Calculated properties

Q: What does rMS-RPBEl give for the lanthanum lutetium cobalt silicide LaLuCo2Si2 [Imma] (remark: doubtful: it includes the strain energy of another functional's geometry)?
A: The E_mix (ref. LaCoSi and LuCoSi, both P4/nmm) is 26.32 meV per atom.